First-principles data

| Compound | Symmetry | System | Method | Remark | Result |
|---|---|---|---|---|---|
| MnP-type NiSi | Pnma | +3% biaxial strain in the (001) plane | optB86b-vdW | - | density of states within about 0.2 eV of the Fermi level 0.248 states/eV per atom; energy relative to the unstrained cell 17.49 meV/atom; mean in-plane stress, positive in tension 7.502 GPa |
| Hf2SSe2Te | P3m1 | - | r²SCAN+rVV10 | - | density of states within about 0.2 eV of the Fermi level 0.178 states/eV per atom |
| W2Co intermetallic | Cmmm | - | vdW-DF-cx | - | density of states within about 0.2 eV of the Fermi level 0.936 states/eV per atom |
| Fe7Co | R-3m | - | DFT-PBEsol | - | density of states within about 0.2 eV of the Fermi level 0.871 states/eV per atom; spin polarisation near the Fermi level 34.36 %; largest spin moment on one atom 2.453 μB |
| NbCo4Al intermetallic | F-43m | +1.5% strain along the [001] axis, no transverse cell relaxation | DFT (LDA) | - | density of states within about 0.2 eV of the Fermi level 1.189 states/eV per atom; energy relative to the unstrained cell 2.747 meV/atom; uniaxial stress, positive in tension 5.243 GPa |
| scandium zirconium nitride ScZr3N4 | Pm-3m | - | DFT-PBEsol | - | density of states within about 0.2 eV of the Fermi level 0.290 states/eV per atom |
| RuPtAgAl3 | Amm2 | on the lattice of RuPtCuAl3 | DFT-HSE06 | - | density of states within about 0.2 eV of the Fermi level 0.355 states/eV per atom |
| vanadium molybdenum telluride V2MoTe6 | C2/m | -0.75% uniaxial strain parallel to [010] | rVV10 | doubtful | density of states within about 0.2 eV of the Fermi level 0.451 states/eV per atom |